{"formula": "BaPTe3", "sg": "P21/c", "case": "temperature: 900, bands: hse06, carriers: holes, doping: 19", "xc": "strained cells' levels (r2SCAN, without spin-orbit coupling)", "DP constant for holes [eV]": 0.7}
{"formula": "CsYTe2", "sg": "R-3m, #166", "case": "temperature: 900, bands: hse06, carriers: holes, doping: 19", "xc": "strained cells' levels (r2SCAN, without spin-orbit coupling)", "DP constant for holes [eV]": 2.7}